First-principles data

TaNbN [Cm]
functional: GGA-PBE
density of states within about 0.4 eV of the Fermi level: 0.385 states/eV per atom

scheelite-type PbWO4 (001) surface [I41/a], 9.0 Å film
functional: rev-vdW-DF2
ionization potential: 7.21 eV